Computed values

formula  space group  case  theory  conduction band minimum below the vacuum level [eV]
BRbSe3  P2_1/c  (010) face, 6.1 Å film  PBEsol  1.99
Sb2Te3  R-3m  2D slab, 1 layer  PBEsol+D3  4.02